TaBe (Cmcm, #63) | r2SCAN | formation energy: -0.2 eV per atom
ScHf7TiN11 (Cm) | PBEsol | formation energy: -1.8 eV per atom
LiPtRhO$_4$ (Imma, #74) | r2SCAN | formation energy: -1.1 eV per atom
sodium aluminum dioxide (Pna2$_1$, #33) | r2SCAN | formation energy: -2.8 eV per atom; vs experiment: formation enthalpy -273 kcal/mol (298 K)
U$_4$Tc$_7$Ge$_6$ (Im$\bar{3}$m, #229) | r2SCAN | formation energy: -0.5 eV per atom
Hf$_2$ZrSi$_2$ (P4/mbm, #127) | r2SCAN | formation energy: -0.9 eV per atom
Ba$_4$CaSi$_2$Sb (I4/mcm, #140) | r2SCAN | formation energy: -0.7 eV per atom
Mn$_{31}$SbO$_{32}$ (Cm, #8) | r²SCAN+U | formation energy: -1.9 eV per atom
Ag10Te (P4/nmm) | r²SCAN+rVV10 | formation energy: 0.0 eV per atom
B$_{37}$N$_{35}$ (Cm, #8) | r2SCAN | formation energy: -1.3 eV per atom
Na$_2$Y$_2$B$_2$TeO$_{10}$ (P2$_1$/c, #14) | r2SCAN | formation energy: -2.6 eV per atom
Ca$_3$SnSe$_4$ (Cmmm, #65) | r²SCAN+rVV10 | formation energy: -1.8 eV per atom